Q: What does r2SCAN+U give for tetragonal Cs2UI2Cl4 in I4/mmm?
A: The effective density of valence states at 300 K is 4.6e+20 per cm³, the distance to the next valence band of its spin is 0.00 eV and the distance to the valence top of the other spin is 0.51 eV.